{"formula": "gaseous W(CO)3(PH3)⁻", "case": "anion of: tricarbonyl(phosphine)tungsten", "xc": "ωB97M-V//ωB97X-D3(BJ)", "ground-state spin multiplicity (2S + 1)": 2}
{"formula": "gaseous Hf(NMe2)2(OH)⁻", "case": "anion of: bis(dimethylamido)(hydroxo)hafnium", "xc": "ωB97M-V//ωB97X-D3(BJ)", "ground-state spin multiplicity (2S + 1)": 1}
{"formula": "gaseous OsOCl2⁺", "case": "cation of: dichlorooxoosmium", "xc": "ωB97M-V//ωB97X-D3(BJ)", "ground-state spin multiplicity (2S + 1)": 2}
{"formula": "gaseous Co(SiCl3)(CO)4", "xc": "ωB97M-V//PBE0-D3(BJ)", "ground-state multiplicity": 1}
{"formula": "gaseous MoOF2", "case": "name: difluorooxomolybdenum", "xc": "ωB97M-V//ωB97X-D3(BJ)", "ground-state spin multiplicity (2S + 1)": 3}
{"formula": "gaseous GaMe(OSiMe3)⁻", "case": "anion of: methyl(trimethylsiloxo)gallium", "xc": "ωB97M-V//ωB97X-D3(BJ)", "ground-state spin multiplicity (2S + 1)": 1}
{"formula": "gaseous WCp(CO)2(NO)", "xc": "ωB97M-V//PBE0-D3(BJ)", "ground-state multiplicity": 1}
{"formula": "gaseous IrO", "case": "name: iridium monoxide", "xc": "ωB97M-V//ωB97X-D3(BJ)", "remark": "a ground state's spin is unsure", "ground-state spin multiplicity (2S + 1)": 4}
{"formula": "gaseous IrH(chd)⁻", "case": "anion of: (1,3-cyclohexadiene)hydridoiridium", "xc": "ωB97M-V//ωB97X-D3(BJ)", "ground-state spin multiplicity (2S + 1)": 2}
{"formula": "gaseous Mo(NHSi(OSiH3)3)Cl4", "xc": "ωB97M-V//ωB97X-D3(BJ)", "spin multiplicity of the ground state": 2}
{"formula": "gaseous Fe(iPr-fmd)3", "case": "iPr-fmd: N,N'-diisopropylformamidinato", "xc": "ωB97M-V//PBE0-D3(BJ)", "remark": "a ground state's spin is unsure", "ground-state multiplicity": 6}
{"formula": "gaseous OsH4⁺", "case": "cation of: osmium tetrahydride", "xc": "ωB97M-V//ωB97X-D3(BJ)", "ground-state spin multiplicity (2S + 1)": 2}
{"formula": "gaseous GeHCl", "case": "name: chlorogermylene", "xc": "ωB97M-V//ωB97X-D3(BJ)", "ground-state spin multiplicity (2S + 1)": 1}
{"formula": "gaseous Ta(OMe)2⁻", "case": "anion of: dimethoxotantalum", "xc": "ωB97M-V//ωB97X-D3(BJ)", "remark": "a ground state's spin is unsure", "ground-state spin multiplicity (2S + 1)": 3}
{"formula": "gaseous P(O)H2⁺", "case": "cation of: dihydridooxophosphorus", "xc": "ωB97M-V//ωB97X-D3(BJ)", "ground-state spin multiplicity (2S + 1)": 1}
{"formula": "gaseous CrBr3⁺", "case": "cation of: chromium tribromide", "xc": "ωB97M-V//ωB97X-D3(BJ)", "remark": "a ground state's spin is unsure; spin-contaminated", "ground-state spin multiplicity (2S + 1)": 3}
{"formula": "gaseous RuMeF3", "case": "name: trifluoro(methyl)ruthenium", "xc": "ωB97M-V//ωB97X-D3(BJ)", "remark": "a ground state's spin is unsure", "ground-state spin multiplicity (2S + 1)": 3}
{"formula": "gaseous IrHF3⁻", "case": "anion of: trifluorohydridoiridium", "xc": "ωB97M-V//ωB97X-D3(BJ)", "ground-state spin multiplicity (2S + 1)": 3}
{"formula": "gaseous RhBr(CO)⁻", "case": "anion of: bromo(carbonyl)rhodium", "xc": "ωB97M-V//ωB97X-D3(BJ)", "ground-state spin multiplicity (2S + 1)": 2}
{"formula": "gaseous Ru(OAc)2", "xc": "ωB97M-V//PBE0-D3(BJ)", "ground-state multiplicity": 3}
{"formula": "gaseous Mo(C2H4)(CO)⁺", "case": "cation of: carbonyl(ethylene)molybdenum", "xc": "ωB97M-V//ωB97X-D3(BJ)", "remark": "a ground state's spin is unsure", "ground-state spin multiplicity (2S + 1)": 6}
{"formula": "gaseous MoH(SiH3O)Cl3", "xc": "ωB97M-V//ωB97X-D3(BJ)", "spin multiplicity of the ground state": 2}
{"formula": "gaseous WCl5(NH3)", "xc": "ωB97M-V//PBE0-D3(BJ)", "ground-state multiplicity": 2}
{"formula": "gaseous Nb(OH)2⁺", "case": "cation of: dihydroxoniobium", "xc": "ωB97M-V//ωB97X-D3(BJ)", "ground-state spin multiplicity (2S + 1)": 3}